oxygen vacancy with an added sulfur atom near the interface of amorphous Al2O3 deposited on β-Ga2O3(-201), 1.1 Å into the amorphous Al2O3 from interface 1 | DFT-r2SCAN (remark: one site in one model; includes a wider rearrangement of the stack; the same calculation in HSE06 missed its lab check) | Fermi-level position of the +2/0 charge-state crossover above the β-Ga2O3 VBM: 1.15 eV